crystal; symmetry; functional; C_abs/V of a small sphere in water (400–700 nm) [μm²/μm³]; C_abs/V of a small sphere in water (700–1350 nm) [μm²/μm³]
Cu4MgY5; P4/mmm; r2SCAN; 30; 7.1
Ir5Nb4Ta; P4/mmm; r2SCAN; 7.9; 7.1
YSe; P63/mmc; r2SCAN; 46; 6.9
Ni4Ca4Si3; Cmcm; r2SCAN; 26; 5.9
V3MoRu2; P4/mmm; r2SCAN; 7.3; 3.1
Al2Zn9Ba3; Immm; r2SCAN; 16; 4.8
ZrHfSb; P4/nmm; r2SCAN; 15; 6.4
Rh3Cr; Pm-3m; r2SCAN; 10; 2.0
La4PTe3; R-3m; r²SCAN+rVV10; 11; 24
Zn2MgBaSi2; P-3m1; r2SCAN; 8.3; 3.9
AlMgY; P-62m; r2SCAN; 16; 3.4
GaIrRhV; I-4m2; r2SCAN; 7.2; 3.6
Mo4W2Nb3; P-3m1; r2SCAN; 11; 3.8
Zr4NiPd; P4/mcc; r2SCAN; 16; 3.9
In2Hf4BN; P-3m1; r2SCAN; 15; 4.6
VRh2Zn; P4/mmm; r2SCAN; 9.5; 3.6
Rh6WMg5; Immm; r2SCAN; 13; 5.2
Zn2EuSb2; P-3m1; r²SCAN+rVV10; 6.9; 2.2
LaRh3Si2; Imma; r2SCAN; 15; 4.6
Gd3N2S; P-3m1; r2SCAN; 9.4; 22
AuZrHfN; Cmcm; r2SCAN; 17; 4.5
BiSn3Pt4La2; P-4m2; r2SCAN; 21; 6.4
Al3La2Ge; Pmm2; r2SCAN; 15; 4.0
tetragonal Ta5Si3; -; r2SCAN; 15; 5.2